Calculated properties

Task: estimate the RPA, on RPBE's structures result for the (001) B11 TiCu surface (sites: 1).
Answer: H adsorption energy (RPA) -0.47 eV

Task: estimate the RPA, on RPBE's structures result for the (112) surface of La2Pd2Ga (Immm) (sites: 1).
Answer: H adsorption energy (RPA) -0.37 eV, E$_{ads}$^RPA(CO) -0.76 eV and ΔE_H* − ΔE_CO* at the RPA level 0.39 eV

Task: estimate the RPA, on RPBE's structures result for the (110) B2 nickel monoaluminide surface.
Answer: H adsorption energy (RPA) -0.27 eV, E$_{ads}$^RPA(CO) -0.73 eV and ΔE_H* − ΔE_CO* at the RPA level 0.46 eV

Task: estimate the RPA, on RPBE's structures result for the (001) surface of ZrPd7As2 (I4/mmm).
Answer: H adsorption energy (RPA) -0.14 eV, E$_{ads}$^RPA(CO) -0.77 eV and ΔE_H* − ΔE_CO* at the RPA level 0.64 eV

Task: estimate the RPA, on RPBE's structures result for the (111) surface of Pd6PtCu (Fm-3m).
Answer: H adsorption energy (RPA) -0.53 eV, E$_{ads}$^RPA(CO) -1.46 eV and ΔE_H* − ΔE_CO* at the RPA level 0.92 eV

Q: What does RPA, on RPBE's structures give for the (001) La$_{2}$Pd$_{4}$GaGe$_{3}$ surface (P4mm) (sites: 1)?
A: The H adsorption energy (RPA) is -0.15 eV.

Q: What does RPA, on RPBE's structures give for the (110) PmPd$_{2}$Au$_{4}$ surface (I4/mmm)?
A: The H adsorption energy (RPA) is -0.11 eV, the E$_{ads}$^RPA(CO) is -0.82 eV and the ΔE_H* − ΔE_CO* at the RPA level is 0.71 eV.

Task: estimate the RPA, on RPBE's structures result for the (112) surface of Mo2NiB2 (Immm) (sites: 1).
Answer: H adsorption energy (RPA) -0.79 eV

Task: estimate the RPA, on RPBE's structures result for the (100) surface of LaBi (Fm-3m) (sites: 1).
Answer: H adsorption energy (RPA) 0.82 eV

Q: What does RPA, on RPBE's structures give for the (0001) surface of Zr2InN (P63/mmc) (sites: 1)?
A: The H adsorption energy (RPA) is -1.39 eV.

Q: What does RPA, on RPBE's structures give for the (10-10) NiCuSb$_{2}$ surface (P-3m1) (sites: 1)?
A: The H adsorption energy (RPA) is 0.07 eV, the E$_{ads}$^RPA(CO) is -0.43 eV and the ΔE_H* − ΔE_CO* at the RPA level is 0.50 eV.

Q: What does RPA, on RPBE's structures give for the (310) surface of Pd4CuIn (C2/m)?
A: The H adsorption energy (RPA) is -0.50 eV, the E$_{ads}$^RPA(CO) is -1.25 eV and the ΔE_H* − ΔE_CO* at the RPA level is 0.75 eV.

Task: estimate the RPA, on RPBE's structures result for the (0001) surface of LaIr3Ge2 (P6/mmm) (sites: 1).
Answer: H adsorption energy (RPA) -0.66 eV

Q: What does RPA, on RPBE's structures give for the (130) YNiAg surface (Cmcm) (sites: 1)?
A: The H adsorption energy (RPA) is -0.67 eV.

Task: estimate the RPA, on RPBE's structures result for a (001)-oriented TbRu2Ge2 surface (I4/mmm).
Answer: H adsorption energy (RPA) 0.17 eV

Task: estimate the RPA, on RPBE's structures result for the (001) ZrGeSb surface (P4/nmm) (sites: 1).
Answer: H adsorption energy (RPA) -0.04 eV, Cl adsorption energy (RPA) -0.58 eV and adsorption energy difference (H minus Cl) in the random phase approximation 0.54 eV